DFT results

compound	system	method	remark	result
adsorbate-free Mo(110)	band of the rock of CH3 bonded to C (mixed with the twist of CH2 bonded to C and three Mo; the lower in wavenumber of 2 such; one mode per cell) at the reacting site before the step Et* → CH2=CH2* + H* (earlier: Et is adsorbed alone), 1.1 nm² cell	r2SCAN+rVV10	such values missed their lab check in r2SCAN+rVV10	harmonic normal-mode frequency 947 cm-1; harmonic vibrational frequency upon H-to-D isotopic substitution 700 cm-1
Si(100)-(2×1) with coadsorbed OH and H (one pair per dimer, all OH along one edge of the dimer row)	band of the C-C stretch of CH3 bonded to C (mixed with the N-C stretch of CH2 bonded to C and N; the lower in wavenumber of 2 such; one mode per cell) at the reacting site after the step O-H* + Hf(NEtMe)4 → O-Hf(NEtMe)3* + HNEtMe, 1.2 nm² cell	rev-vdW-DF2	the product may have lower forms	harmonic normal-mode frequency 868 cm-1
hydroxyl-covered monoclinic HfO₂(001) with 7.6 bridged OH groups per nm²	band of the bend of OH bonded to two Hf (mixed with the symmetric Hf-O stretch of O bonded to two Hf; the 5th highest in wavenumber of 5 such; one mode per cell) at the reacting site after the step O-H* + (O)2HfCl2* → (O)3HfCl* + HCl (earlier: HfCl4 binds at O-H and loses Cl as HCl, then the grafted group loses Cl as HCl to another O-H; one surface proton had also moved), 1.1 nm² cell	r2SCAN+rVV10	such values missed their lab check in r2SCAN+rVV10; the product may have lower forms; less sure, as it couples to atoms that were held	harmonic normal-mode frequency 592 cm-1
4H-SiC(0001):H (1 H per top Si)	band of the rock of CH3 bonded to N (mixed with the antisymmetric N-C stretch of CH3 bonded to N; the 3rd highest in wavenumber of 3 such; 6 modes per cell) at the reacting site after the step Si-H* + Hf(NMe2)4 → Si-Hf(NMe2)3* + HNMe2, 1.0 nm² cell	r2SCAN+rVV10	the product may have lower forms	harmonic freq. (intensity-weighted avg.) 1073 cm-1; harmonic vibrational frequency upon H-to-D isotopic substitution 828 cm-1